Computed values

Task: estimate the r2SCAN+rVV10 with HSE06 band edges result for Nb_Sb in BiSbTe3 [P2/m] (an ordered alloy) (remark: an unsure finite-size correction; a charge may not be stable; this method missed its lab check on levels).
Answer: zero-phonon line for hole capture in charge state 0 0.32 eV, relaxation energy for hole capture in charge state 0 0.13 eV, avg. phonon energy (h⁺ capture at q = 0) 14 meV, lower limit of the Huang-Rhys parameter for hole capture at q = 0 9.2 and classical barrier for nonradiative hole capture in charge state 0 0.07 eV

Q: What does r2SCAN+rVV10 give for the band of the antisymmetric Si-C stretch of CH3 bonded to Si (mixed with the rock of CH3 bonded to Si; 2 modes per cell) at the reacting site after the step O-H* + SiMe3(NMe2) → O-SiMe3* + HNMe2 on HfO2(-111) (monoclinic, hydroxylated, terminal OH 2.3/nm², bridging OH 2.3/nm²) (1.3 nm² cell) (remark: the product may have lower forms)?
A: The average length of the stretching bonds is 1.864 Å, the bond-projected interatomic force constant in Cartesian coordinates is 15.0 eV/Å² and the assigned motion's contribution to the vibrational band is 49 %.

Task: estimate the TASK result for Sn on Ga's site with added H near the interface of amorphous Al2O3 on β-Ga2O3(-201) (0.5 Å into the β-Ga2O3 from interface 1) (remark: one site in one model; includes a wider rearrangement of the stack; the same calculation in HSE06 missed its lab check).
Answer: (+2/0) charge transition level above the VBM of β-Ga2O3 2.53 eV

Q: What does HISS give for a-Y2O3/a-SiO2 interface with a nearby oxygen vacancy (5.6 Å into the amorphous SiO2 from interface 1, at a site bonded to 2 Si) (remark: one site in one model; a metastable level in HSE06; includes a wider rearrangement of the stack; the same calculation in HSE06 missed its lab check)?
A: The (+1/0) charge transition level above the VBM of amorphous Y2O3 is 1.10 eV.

Task: estimate the TASK result for a Si vacancy with added 2 H near the interface of nitrided SiO2 on 4H-SiC(11-20) (2.2 Å into the 4H-SiC from interface 1) (remark: one site in one model; the defect moves or rebonds away from this site; includes a wider rearrangement of the stack; a broken-symmetry spin state; the same calculation in HSE06 missed its lab check).
Answer: defect level (+2/0) above E_V of 4H-SiC 0.04 eV

Q: What does rev-vdW-DF2//r2SCAN+rVV10 give for the etch step (*O)ZrF3 + HF(g) → *OH + ZrF4(g) (HF breaking the last Zr-O back bond; once the site has reacted with 2 HF; Zr in place of the reacting Si atom; the site also has a dative bond to *OH) on α-cristobalite SiO2(101) with 4.9 single silanols per nm² (1.63 nm² cell) (remark: r2SCAN+rVV10 missed its lab check on barriers; the saddle may be that of another motion)?
A: The activation energy from the adsorbed state is 0.71 eV, the energy of the transition state with respect to the infinitely separated reactants is 0.17 eV, the E_a,rev (from an intermediate) is 0.93 eV and the overall barrier height (greatest energy of any state above any preceding one, desorption steps included) is 1.45 eV.

Task: estimate the HSE06 on r2SCAN geometries result for an O atom (bonded to 3 In and 1 Zn; 3.49 Å from the defect) at an O vacancy holding one H (charge +1; as H on metal; the missing O was bonded to 2 In and 2 Zn; nearest metals Zn at 2.0 Å, In at 2.1 Å, Zn at 2.1 Å, In at 2.5 Å and Zn at 2.9 Å) in amorphous ternary oxide containing indium and zinc in a mole ratio of 1 to 2 (remark: such values missed their lab check; a learned potential made the glass; the sign means little, as η is near 1).
Answer: C_Q(¹⁷O) -2.68 MHz

Task: estimate the GGA-PBEsol result for vacancy-compensated Hf-doped AlN in the layered hexagonal phase, kept flat, with 6.25% Hf and 2.08% vacancies per cation site (clamped to the wurtzite phase's (0001) plane at -2% biaxial strain, one quasi-random Al44Hf3N48 cell) (remark: the same calculation in HSE06 missed its lab check).
Answer: theoretical E_g (counting any defect levels) 2.67 eV